First-principles data

1. ZrWO5 [I4mm]: MACE-MPA-0 (machine-learned potential) volume 20.1 Å³/atom
2. Co3NiGe2Si2 [Pm]: PBE volume 12.7 Å³/atom
3. Au3Ag5 [Pm], ε_[100] = +2%, uniaxial: PBEsol volume 16.8 Å³/atom
4. InAl2Sb3 [P3m1], ε_[1-100] = +1.5%, uniaxial: PET-OMAD-S (machine-learned potential) volume 31.1 Å³/atom